Simulation summary

crystal  space group  case  method  remark  result
HfScIr2  P42/mmc  +2.4% uniaxial strain along [100]  PBEsol  doubtful  energy relative to the unstrained structure -7.315 meV/atom
Pd2Pt7AuAg  Cm  ε_biax = -0.5% in the (010) plane  EAM (force field)  -  energy relative to the unstrained structure 0.480 meV/atom; average in-plane normal stress (+ tensile, − compressive) -1.032 GPa
Cr3Mo3Si2  R-3  uniaxial [1-100] strain of +2%  CHGNet 0.3.0 (machine-learned potential)  -  energy relative to the unstrained structure 2.419 meV/atom; uniaxial stress σ (positive in tension) 2.800 GPa
PbSnMgTe3  Imm2  ε_biax = +1% in the (100) plane  PBEsol  -  energy relative to the unstrained structure 1.600 meV/atom; average in-plane normal stress (+ tensile, − compressive) 0.842 GPa
WCu3  Fm-3m  ε_biax = -3.6% in the (001) plane  PET-OMat-S (machine-learned potential)  -  energy relative to the unstrained structure 5.201 meV/atom; average in-plane normal stress (+ tensile, − compressive) -1.290 GPa
Rh3Zn  Imm2  ε_biax = -0.75% in the (100) plane  PET-MAD-S 1.6 (machine-learned potential)  -  energy relative to the unstrained structure 1.844 meV/atom; average in-plane normal stress (+ tensile, − compressive) -2.955 GPa
Na4BaAs2  R-3m  +3% biaxial strain in the (10-10) plane, other dimensions held  SevenNet-0 (machine-learned potential)  -  energy relative to the unstrained structure 7.620 meV/atom; average in-plane normal stress (+ tensile, − compressive) 1.344 GPa
HfMo3N4  C2/m  uniaxial ε_[001] = -3%, ε_⊥ = 0  PET-OMAD-S (machine-learned potential)  -  energy relative to the unstrained structure 14.95 meV/atom; uniaxial stress σ (positive in tension) -16.05 GPa
Lu2ScAlO6  C2/m  uniaxial [010] strain of +1.5%  MACE-MPA-0 (machine-learned potential)  -  energy relative to the unstrained structure 1.834 meV/atom; uniaxial stress σ (positive in tension) 3.475 GPa
TaAs  I41md  sheared by +5.4% between the [110] and [001] axes  PBEsol  -  energy relative to the unstrained structure 14.01 meV/atom; σ_shear 5.124 GPa
Ge5Si3C6  Cm  +2% biaxial strain in the (001) plane, other dimensions held  r²SCAN  doubtful: two programs disagree under PBEsol  energy relative to the unstrained structure 11.17 meV/atom
In5GaP4Sb2  Pmm2  ε_biax = -1.6% in the (010) plane  BEEF-vdW  -  energy relative to the unstrained structure 4.761 meV/atom; average in-plane normal stress (+ tensile, − compressive) -1.653 GPa
4H-ZnS  P63mc  -1% uniaxial strain along [1-100]  r²SCAN  -  energy relative to the unstrained structure 0.541 meV/atom; uniaxial stress σ (positive in tension) -0.913 GPa
RhLiZnGa  Pm  uniaxial [001] strain of +1.5%  MACE-MPA-0 (machine-learned potential)  -  energy relative to the unstrained structure 1.196 meV/atom; uniaxial stress σ (positive in tension) 1.770 GPa
Gd2S3-type Y2O3  Pnma  -3% uniaxial strain along [010]  r²SCAN  -  energy relative to the unstrained structure 11.96 meV/atom; uniaxial stress σ (positive in tension) -9.827 GPa
Fe7Cr6  R-3m  ε_biax = +2% in the (0001) plane  MEAM (force field)  -  energy relative to the unstrained structure 9.030 meV/atom; average in-plane normal stress (+ tensile, − compressive) 5.742 GPa